Calculated properties

Within PBE0-D3(BJ)//ωB97X-D3(BJ), the gas-phase dissociative electron attachment e⁻ + Si(NMe2)3(OiPr) → Si(NMe2)3⁻ + OiPr (remark: not checked against measurements) is found to have an E_th (thermochemical, 0 K) of 4.08 eV.
A C atom (in C8H25N4Zr; bonded to 3 H and N; one of 8 alike) of reacted Zr(NMe2)4 (turned into C8H25N4Zr (with H from the slab, on O)) on Si(100)-(2×1):H,OH with one of each on every dimer and all OH along the same edge of the row (surface concentration Γ = 0.85 nm⁻²) was studied in r2SCAN on r2SCAN+rVV10 geometries (remark: other products may be lower), where its Bader atomic charge q(C) in the electronic ground state equals 0.38 e, its Bader charge on core-ionised C, counting the hole's positive charge equals -0.75 e, its extra electrons in the adsorbate's Bader volumes with the core hole relative to the ground state (overestimate of charge transfer) equals 0.09 and its peak-to-peak variation of the initial-state carbon 1s shift among like atoms equals 0.59 eV.